Computed values

Within PBEsol, ordered Cd0.2Zn0.8Te [Imm2] is found to have a min. optical phonon freq. at Γ (imag. as negative) of 35.72 cm^-1. ordered LaAl0.5Ga0.5 [Amm2] (on the lattice of La2AlSi) was studied in HSE06, where its min. optical phonon freq. at Γ (imag. as negative) equals 74.68 cm^-1. Al6Ga3Hf2Zr [Fmmm] (+0.8% biaxial strain in the (001) plane) was studied in PET-MAD-S 1.6 (machine-learned potential), where its min. optical phonon freq. at Γ (imag. as negative) equals 67.70 cm^-1. InGa2BSb4 [R3m] was studied in PBEsol, where its min. optical phonon freq. at Γ (imag. as negative) equals 30.07 cm^-1. Within MEAM (force field), Mn3Ni [Pm-3m] is found to have a min. optical phonon freq. at Γ (imag. as negative) of 162.7 cm^-1. Ag3F7Sn [Cm] was studied in r2SCAN, where its min. optical phonon freq. at Γ (imag. as negative) equals 28.07 cm^-1, its mean clamped-ion dielectric constant equals 2.981 and its long-wavelength index of refraction (isotropic average) equals 1.726. Within HSE06, Ca6S2Se3Te [C2/m] is found to have a min. optical phonon freq. at Γ (imag. as negative) of 72.30 cm^-1. AgAuCuZn [F-43m] was studied in PET-OMat-S (machine-learned potential), where its min. optical phonon freq. at Γ (imag. as negative) equals 98.27 cm^-1.